First-principles data

DFT (r2SCAN) run on amorphous GaZnO_x (Ga/Zn = 1/1), O atom (bonded to 1 Ga and 2 Zn; 3.05 Å from the defect) at interstitial H (charge -1; as H on metal; nearest metals Zn at 1.6 Å, Zn at 1.8 Å, Ga at 3.1 Å, Ga at 3.1 Å and Zn at 3.3 Å) (remark: such values missed their lab check; a learned potential made the glass; usually not the lowest form at this charge) finished: ¹⁷O QCC (C_Q) = 5.36 MHz, quadrupolar asymmetry parameter ηQ = 0.27
HSE06 on r2SCAN geometries run on amorphous InZnO_x (In/Zn = 2/1), O atom (bonded to 2 In and 2 Zn at 2.04 to 2.31 Å), quenched sample no. 7, free of defects (remark: such values missed their lab check; a learned potential made the glass) finished: ¹⁷O QCC (C_Q) = -3.18 MHz
DFT (r2SCAN) run on amorphous phase of In-Ga-Zn-O with 1:4:1 cation stoichiometry, O atom (bonded to 2 Ga and 1 Zn at 1.80 to 1.94 Å), quenched sample no. 6, free of defects (remark: such values missed their lab check; a learned potential made the glass) finished: ¹⁷O QCC (C_Q) = 4.35 MHz, quadrupolar asymmetry parameter ηQ = 0.78
LAK on r2SCAN geometries run on amorphous GaZnO_x (Ga/Zn = 2/1), O atom (bonded to 2 Ga and 1 Zn; 3.39 Å from the defect) at interstitial H (charge -1; as H on metal; nearest metals Ga at 1.6 Å, Zn at 2.5 Å, Zn at 3.0 Å, Zn at 3.1 Å and Zn at 3.2 Å) (remark: such values missed their lab check; a learned potential made the glass; usually not the lowest form at this charge) finished: ¹⁷O QCC (C_Q) = 4.52 MHz
LAK on r2SCAN geometries run on amorphous InGaO_x (In/Ga = 1/2), O atom (bonded to 3 In and 1 Ga; 2.74 Å from the defect) at an O vacancy (charge 0; the missing O was bonded to 2 In and 2 Ga; nearest metals Ga at 1.5 Å, In at 1.8 Å, In at 2.2 Å, Ga at 2.5 Å and Ga at 3.7 Å) (remark: such values missed their lab check; a learned potential made the glass) finished: ¹⁷O QCC (C_Q) = 3.84 MHz
DFT (r2SCAN) run on amorphous phase of In-Ga-Zn-O with 3:2:1 cation stoichiometry, O atom (bonded to 2 In and 2 Ga; 2.52 Å from the defect) at an O vacancy (charge +2; the missing O was bonded to 2 In and 1 Ga; nearest metals Ga at 2.1 Å, In at 2.4 Å, In at 2.4 Å, In at 3.5 Å and Ga at 3.7 Å) (remark: such values missed their lab check; a learned potential made the glass; the sign means little, as η is near 1) finished: ¹⁷O QCC (C_Q) = 2.27 MHz, quadrupolar asymmetry parameter ηQ = 0.90
LAK on r2SCAN geometries run on InGaZnO4 (amorphous, low density, 5.53 g/cm³), O atom (bonded to 1 In and 2 Ga; to 1 In, 2 Ga and 1 Zn without the defect; 3.14 Å from the defect) at an O vacancy (charge 0; the missing O was bonded to 2 In and 2 Ga; nearest metals Ga at 1.8 Å, In at 1.9 Å, Ga at 2.4 Å, In at 2.6 Å and Ga at 3.4 Å) (remark: such values missed their lab check; a learned potential made the glass) finished: ¹⁷O QCC (C_Q) = 4.47 MHz
DFT (r2SCAN) run on amorphous phase of In-Ga-Zn-O with 3:1:1 cation stoichiometry, O atom (bonded to 2 In, 1 Ga and 1 Zn at 1.85 to 2.64 Å), quenched sample no. 7, free of defects (remark: such values missed their lab check; a learned potential made the glass) finished: ¹⁷O QCC (C_Q) = 3.75 MHz, quadrupolar asymmetry parameter ηQ = 0.77